r2SCAN meta-GGA predicts that hexagonal MgIn$_{2}$P$_{2}$ in P6$_{3}$/mmc, no. 194 has an E$_{f}$ of -0.42 eV atom⁻¹.

r2SCAN meta-GGA gives the (11-20) surface of Mo2CoNi2Si4 in P-3m1 (5.6 Å film) a surface energy of 1.96 J/m².